First-principles data

| Formula | Space group | Functional | DOS-weighted average of E − E_VBM over occupied Se 4p states [eV] |
|---|---|---|---|
| monoclinic MoKRbSe4 | #11 | r2SCAN+rVV10 | -1.95 |